DFT results

The (110) surface of CrGeO4 (I41md) (4.4 Å film) was studied in r²SCAN+rVV10, where its net magnetic moment μ equals 0.33 μB/atom. MgGdAg intermetallic (No. 189) was studied in BEEF-vdW (remark: not the ground state), where its density of states within about 0.2 eV of the Fermi energy equals 1.218 states/eV per atom, its spin polarization near the Fermi level equals -20.15 % and its largest local magnetic moment (spin contribution) equals 6.827 μ_B. Within r²SCAN, Ca2Au3InGa4 intermetallic (No. 115) is found to have a density of states within about 0.4 eV of the Fermi energy of 0.361 states/eV per atom. Within r²SCAN, the (110) surface of Heusler MnFe2Ge (6.0-Å-thick slab) (remark: doubtful: it includes the strain energy of another functional's geometry) is found to have a surface energy per unit area of 1.75 J/m2.